| compound | symmetry | system | functional | remark | isotropic ¹⁷⁷Hf hyperfine coupling a [MHz] | axial ¹⁷⁷Hf hyperfine coupling b (A∥ = a + 2b) [MHz] |
|---|---|---|---|---|---|---|
| monoclinic HfO2 | P21/c | P on O's site, charge +2, spin 1/2, on the O site with 3 Hf at a mean 2.08 Å, about C1 symmetry, nucleus: Hf with 6 O at 2.04 to 2.20 Å and 1 P at 2.50 Å, 2.5 Å from the atom with the most spin | DFT-HSE06 | this charge is never the stable one; the isotropic part lacks core polarization | 9.24 | 4.69 |